Computed values

formula & space group & case & method & remark & result \\
\hline
monoclinic hafnium dioxide & - & strontium-sulfur pair ($\mathrm{Sr_{Hf}}$–$\mathrm{S_{O}}$), charge +4, at a 3-fold site of O, C1 symmetry, local vibrational mode: the 2nd highest of 3, mainly a stretch of O-S & r²SCAN & - & fraction of the mode's kinetic energy on one O atom 1.55 Å from the defect S atom 0.57; KE(defect S)/KE(mode) 0.35 \\
diamond cubic Si & Fd-3m & Ga on Si's site next to interstitial H, charge 0, Cs symmetry, local vibrational mode: the 2nd highest of 2 & r²SCAN & less sure, as it changed much in a smaller cell & KE(defect H)/KE(mode) 0.25; fraction of the mode's kinetic energy on a Si atom 1.50 Å from the defect's H atom 0.22; squared amplitude of the normalized mass-weighted eigenvector on a Si atom close to the defect 0.15; angle between ⟨111⟩ and the displacement of the defect H atom 26 ° \\
4H-SiC & P63mc & Si on C's site next to vanadium (V, which isn't a vacancy) on Si's site, 4H polytype, charge +2, Cs symmetry, local vibrational mode: the 5th highest of 5, mostly of atoms other than the defect's Si, in a phonon gap & r²SCAN & - & fraction of the mode's kinetic energy on a C atom 1.92 Å from the defect's Si atom 0.32; mode kinetic energy fraction on the larger contributor of 2 nearby C atoms 0.23; fraction of the mode's kinetic energy on a nearby C atom (smaller contribution of 2 such atoms) 0.09 \\
corundum (aluminium oxide) & - & hydrogen-chlorine pair ($\mathrm{H_{i}}$–$\mathrm{Cl_{O}}$), charge +2, C1 symmetry, local vibrational mode: the highest of 3, mainly a stretch of O-H & r²SCAN & - & KE(defect H)/KE(mode) 0.94; fraction of the mode's kinetic energy on one O atom 0.99 Å from the defect H atom 0.06; polar angle θ of the displacement relative to c (defect H) 39 ° \\
wurtzite AlN & P63mc & Sc on Al's site next to interstitial H, charge +1, Cs symmetry, local vibrational mode: the 3rd highest of 3, a bend or wag of H across its bond to N & r²SCAN & - & KE(defect H)/KE(mode) 0.83; polar angle θ of the displacement relative to c (defect H) 86 ° \\
B1 magnesia & - & hydrogen interstitial ($\mathrm{H_{i}}$), charge +1, C3v symmetry, local vibrational mode: the 2nd highest of 2, a bend or wag of H across its bond to O, 2-fold degenerate & r²SCAN & - & KE(defect H)/KE(mode) 0.92; kinetic energy fraction of the mode localised on the largest contributor of the 3 Mg neighbours at 1.93 Å from the defect H 0.02; fraction of the mode's kinetic energy on a Mg atom 1.93 Å from the defect's H atom (2nd largest fraction among 3 such atoms) 0.02; 3rd highest kinetic energy distribution (KED) fraction among the 3 magnesium atoms 1.93 Å from the defect's hydrogen 0.02 \\
ordered Hf$_{0.5}$Zr$_{0.5}$O$_{2}$ & Pc & silicon-carbon pair ($\mathrm{Si_{Hf}}$–$\mathrm{C_{O}}$), polar orthorhombic phase, Hf and Zr in alternate (001) planes, charge +4, at a 4-fold site of O, C1 symmetry, local vibrational mode: the 5th highest of 5 & r²SCAN & may lie within the host's longitudinal optical band & fraction of the mode's kinetic energy on one O atom 1.68 Å from the defect Si atom 0.32; mode kinetic energy fraction on O at 1.28 Å from the defect C atom (higher value of 2 such neighbors) 0.14; kinetic energy distribution (KED) fraction for the more weakly contributing of 2 O atoms located 1.28 Å from the defect C 0.12; fraction of the mode's kinetic energy on one O atom 1.75 Å from the defect Si atom 0.12; KE(defect C)/KE(mode) 0.11; fraction of the mode's kinetic energy on one O atom 1.66 Å from the defect Si atom 0.07 \\
β-Si3N4 & P63/m & C on Si's site next to Hf on Si's site, charge -1, C1 but nearly Cs symmetry, local vibrational mode: the only one, mainly a stretch of N-C & r²SCAN & - & KE(defect C)/KE(mode) 0.55; fraction of the mode's kinetic energy on one N atom 1.38 Å from the defect C atom 0.40; polar angle θ of the displacement relative to c (defect C) 90 ° \\
wurtzite GaN & P63mc & B on Ga's site next to Mg on Ga's site, charge -1, C1 symmetry, local vibrational mode: the 4th highest of 8, in a phonon gap & r²SCAN & - & fraction of the mode's kinetic energy on one N atom 1.67 Å from the defect B atom 0.20; fraction of the mode's kinetic energy on one N atom 1.59 Å from the defect B atom 0.17; fraction of the mode's kinetic energy on one N atom 1.69 Å from the defect B atom 0.16; KE(defect B)/KE(mode) 0.13; fraction of the mode's kinetic energy on one N atom 1.71 Å from the defect B atom 0.06; squared amplitude of the normalized mass-weighted eigenvector on a Mg atom close to the defect 0.03 \\
quartz (silicon dioxide) & P3$_{2}$21 & fluorine-fluorine pair ($\mathrm{F_{i}}$–$\mathrm{F_{O}}$), charge 0, C1 symmetry, local vibrational mode: the 2nd highest of 2, in a phonon gap & r²SCAN & may lie within the host's longitudinal optical band & fraction of the mode's kinetic energy on a Si atom 1.59 Å from the defect's F atom 0.36; fractional contribution to the mode's kinetic energy from the defect fluorine atom whose nearest silicon neighbour is further away 0.36; modal KE fraction on the defect F with the smaller d$_{min}$(F–Si) 0.10; fraction of the mode's kinetic energy on a Si atom 1.58 Å from the defect's F atom 0.05; angle between the c axis and the displacement of the defect F atom farther from its nearest Si 52 ° \\
wurtzite zinc(II) oxide & - & nitrogen-aluminum pair ($\mathrm{N_{O}}$–$\mathrm{Al_{Zn}}$), charge 0, Cs symmetry, local vibrational mode: the 7th highest of 9, in a phonon gap & r²SCAN & - & KE(defect Al)/KE(mode) 0.31; KE(defect N)/KE(mode) 0.09; KE(O)/KE(mode) for O at 1.81 Å from defect Al (maximum over 3 such atoms) 0.08; fraction of the mode's kinetic energy on a Zn atom 1.95 Å from the defect's N atom 0.07; mode KE fraction on one Zn at 1.94 Å from defect N (higher of 2 values) 0.07; kinetic energy distribution (KED) fraction for the 2nd most contributing of 3 O atoms located 1.81 Å from the defect Al 0.07 \\
zinc-blende aluminum arsenide & F-43m & hydrogen-oxygen pair ($\mathrm{H_{i}}$–$\mathrm{O_{As}}$), charge 0, Cs symmetry, local vibrational mode: the 2nd highest of 10 found about its light atoms, a bend or wag of H across its bonds to Al and Al & r²SCAN & further local modes may be missing & KE(defect H)/KE(mode) 0.93; KE(defect O)/KE(mode) 0.05; angle between ⟨100⟩ and the displacement of the defect H atom 20 ° \\
h-boron nitride & - & hydrogen-boron pair ($\mathrm{H_{i}}$–$\mathrm{B_{N}}$), at the measured lattice, charge +1, Cs symmetry, local vibrational mode: the 2nd highest of 2, mainly a stretch of B-H & r²SCAN & - & KE(defect H)/KE(mode) 0.93; fraction of the mode's kinetic energy on a B atom 1.30 Å from the defect's H atom 0.06; polar angle θ of the displacement relative to c (defect H) 25 ° \\
2H-molybdenum(IV) sulfide & P6$_{3}$/mmc & niobium-nitrogen pair ($\mathrm{Nb_{Mo}}$–$\mathrm{N_{S}}$), 2H polytype, at the measured lattice, charge 0, Cs symmetry, local vibrational mode: the 3rd highest of 4 & r²SCAN & - & KE(defect N)/KE(mode) 0.93; mode KE fraction on one Mo at 1.99 Å from defect N (higher of 2 values) 0.02; lesser of the fractional contributions to the mode kinetic energy from the 2 Mo neighbours 1.99 Å away from the N of the defect 0.02; polar angle θ of the displacement relative to c (defect N) 90 ° \\
CuAu-I ordered In$_{0.5}$Ga$_{0.5}$As & - & hydrogen interstitial ($\mathrm{H_{i}}$), In and Ga in alternate (001) planes (the real alloy is mostly random), charge +1, Cs symmetry, local vibrational mode: the 3rd highest of 3, a bend or wag of H across its bond to As & r²SCAN & less sure, as it changed much in a smaller cell & KE(defect H)/KE(mode) 0.94; fraction of the mode's kinetic energy on one As atom 1.54 Å from the defect H atom 0.03; polar angle θ of the displacement relative to c (defect H) 90 ° \\
zinc-blende Si$_{0.5}$Ge$_{0.5}$ & - & hydrogen-hydrogen pair ($\mathrm{H_{i}}$–$\mathrm{H_{i}}$), an ordered alloy, charge 0, C2v symmetry, local vibrational mode: the highest of 4, mainly a stretch of H-H & r²SCAN & - & fraction of the mode's kinetic energy on one of the two H atoms of the defect 0.50; mode kinetic energy fraction on the second of the defect's two H atoms 0.50; angle between ⟨110⟩ and the displacement of one of the two H atoms in the defect 4 ° \\
bixbyite indium sesquioxide & Ia-3 & hydrogen-carbon pair ($\mathrm{H_{i}}$–$\mathrm{C_{O}}$), charge -1, C1 symmetry, local vibrational mode: the 2nd highest of 4, a bend or wag of H across its bond to C & r²SCAN & - & KE(defect H)/KE(mode) 0.97; angle between ⟨110⟩ and the displacement of the defect H atom 22 ° \\
zinc-blende gallium(III) arsenide & - & silicon-sulfur pair ($\mathrm{Si_{As}}$–$\mathrm{S_{As}}$), charge 0, Cs symmetry, local vibrational mode: the highest of 3 & r²SCAN & - & KE(defect Si)/KE(mode) 0.79; mode KE fraction on one Ga at 2.37 Å from defect Si (higher of 2 values) 0.10; lesser of the fractional contributions to the mode kinetic energy from the 2 Ga neighbours 2.37 Å away from the Si of the defect 0.10; angle between ⟨110⟩ and the displacement of the defect Si atom 1 ° \\
hafnium orthosilicate & I4$_{1}$/amd & fluorine-boron pair ($\mathrm{F_{O}}$–$\mathrm{B_{Si}}$), charge 0, Cs symmetry, local vibrational mode: the 2nd highest of 3 & r²SCAN & may lie within the host's longitudinal optical band & KE(defect B)/KE(mode) 0.48; mode kinetic energy fraction on O at 1.40 Å from the defect B atom (higher value of 2 such neighbors) 0.11; kinetic energy distribution (KED) fraction for the more weakly contributing of 2 O atoms located 1.40 Å from the defect B 0.11; polar angle θ of the displacement relative to c (defect B) 90 ° \\
zinc-blende indium(III) phosphide & - & oxygen-nitrogen pair ($\mathrm{O_{P}}$–$\mathrm{N_{P}}$), charge 0, Cs symmetry, local vibrational mode: the highest of 6 & r²SCAN & - & KE(defect N)/KE(mode) 0.94; angle between ⟨111⟩ and the displacement of the defect N atom 24 ° \\
carbon & Fd-3m & hydrogen-aluminum pair ($\mathrm{H_{i}}$–$\mathrm{Al_{C}}$), charge 0, Cs symmetry, local vibrational mode: the 2nd highest of 2 & r²SCAN & - & KE(defect H)/KE(mode) 0.89; fraction of the mode's kinetic energy on a C atom 1.10 Å from the defect's H atom 0.09; fraction of the mode's kinetic energy on one Al atom 1.45 Å from the defect H atom 0.02; angle between ⟨111⟩ and the displacement of the defect H atom 22 ° \\
InGaZnO4 & P2/m & Al on Ga's site next to N on O's site, Ga and Zn ordered in rows, charge +2, C1 but nearly Cs symmetry, local vibrational mode: the 4th highest of 4 found about its light atoms, mainly a stretch of Al-N & r²SCAN & the defect has a further local mode, which wasn't calculated; may lie within the host's longitudinal optical band & mode kinetic energy fraction on O at 1.76 Å from the defect Al atom (higher value of 2 such neighbors) 0.30; kinetic energy distribution (KED) fraction for the more weakly contributing of 2 O atoms located 1.76 Å from the defect Al 0.29; KE(defect N)/KE(mode) 0.18; fraction of the mode's kinetic energy on one O atom 1.82 Å from the defect Al atom 0.13 \\
rhombohedral lanthanum aluminum oxide & - & hydrogen-vacancy pair ($\mathrm{H_{i}}$–$\mathrm{V_{O}}$), charge +1, C2 symmetry, local vibrational mode: the 3rd highest of 3 & r²SCAN & the H fills the vacancy & KE(defect H)/KE(mode) 0.94; polar angle θ of the displacement relative to c (defect H) 38 ° \\